Simulation summary

At the ωB97X-D3(BJ) level, the transition state of the gas-phase protolysis Ru(C2H5)Cp(CO)2 + HBr → RuCpBr(CO)2 + C2H6 (singlet path, step 2 of 2) shows a r(H–C) for the bond made in the reaction of 1.13 Å and a Mayer bond order (MBO) of the H–C bond created during the reaction of 0.80.

According to ωB97X-D3(BJ), the transition state of the gas-phase protolysis Rh(EtCp)(chd) + HBr → Rh(chd)Br + EtCpH (singlet path; EtCpH: 1-ethylcyclopentadiene, chd: 1,3-cyclohexadiene) has a length of the forming H–C bond of 1.28 Å and a Mayer bond order of the developing hydrogen–carbon bond of 0.54.

At the ωB97X-D3(BJ) level, the exit-channel complex of the protolysis Pt(CH2CHCH2)2(g) + CH3CH2OH(g) → Pt(CH2CHCH2)(CH3CH2O)(g) + CH3CHCH2(g) (spin-zero state) shows a r(H–C) for the bond made in the reaction of 1.10 Å and a Mayer bond order (MBO) of the H–C bond created during the reaction of 0.96.

According to ωB97X-D3(BJ), an intermediate of the gas-phase protolysis Pt(MeCp)(CH3)2I + HI → Pt(MeCp)(CH3)I2 + CH4 (total spin 0, its only reacting bonds being the reactant-side Pt-C and the product-side H-C) has a r(H–C) for the bond made in the reaction of 1.15 Å and a Mayer bond order (MBO) of the H–C bond created during the reaction of 0.71.

At the ωB97X-D3(BJ) level, the pre-reactive complex for the protonolysis reaction In(CH3)3 + PH3 → In(CH3)2(PH2) + CH4 in the gas phase (spin-zero state) shows a r(H–C) for the bond made in the reaction of 4.13 Å and a Mayer bond order (MBO) of the H–C bond created during the reaction of 0.00.

At the ωB97X-D3(BJ) level, the product complex of the gas-phase protolysis RhCp(CO)2 + PH3 → Rh(PH2)(CO)2 + CpH (spin-zero state) shows a r(H–C) for the bond made in the reaction of 1.10 Å and a Mayer bond order (MBO) of the H–C bond created during the reaction of 0.95.

According to ωB97X-D3(BJ), the transition state of the gas-phase protolysis Si(CH3)4 + CH3C(O)OH → Si(CH3)3(OC(CH3)(O)) + CH4 (along the singlet reaction coordinate) has a length of the forming H–C bond of 1.32 Å and a Mayer bond order of the developing hydrogen–carbon bond of 0.49.

At the ωB97X-D3(BJ) level, the product complex of the gas-phase silylation NiCp(NO) + SiH4 → Ni(SiH3)(NO) + CpH (singlet) (remark: spin-contaminated) shows a r(H–C) for the bond made in the reaction of 1.10 Å and a Mayer bond order (MBO) of the H–C bond created during the reaction of 0.94.

At the ωB97X-D3(BJ) level, the product complex of the gas-phase protolysis ScCp2Cl + HCl → ScCpCl2 + CpH (singlet) shows a r(H–C) for the bond made in the reaction of 1.10 Å and a Mayer bond order (MBO) of the H–C bond created during the reaction of 0.90.

According to ωB97X-D3(BJ), the transition state of the gas-phase protolysis Ir(CH2CHCHCH2)Cp + HI → Ir(CH2CHCHCH2)I + CpH (along the singlet reaction coordinate) has a length of the forming H–C bond of 1.16 Å and a Mayer bond order of the developing hydrogen–carbon bond of 0.74.